First-principles data

According to r2SCAN, Nd-substituted m-phase ZrO2 (P21/c) with a Nd cation fraction of 6.25% and a compensating O-vacancy fraction of 1.56% (-2% biaxial strain relative to the polar phase's (001) plane, lowest-energy orientation for this phase, one Zr30Nd2O63 SQS cell) (remark: not checked against measurements) has a direction-averaged clamped-strain static permittivity of 19.7, an ε_⊥ at constant strain (long axis ∥ film normal, twofold axis in the film plane) of 16.9, a direction-averaged optical permittivity of 4.85, an ε_min^S (static, smallest principal value) of 16.7, an intermediate principal static dielectric constant at constant strain of 20.7 and a highest principal static relative permittivity at constant strain of 21.7.